formula  symmetry  case  theory  surface energy [J/m²]
Cd3HgZnTe5(11-20) surface  R3m  4.6 Å thick  DFT-PBE  0.14
NbSbF(11-20) surface  R3m  4.6 Å thick  DFT-PBEsol  0.55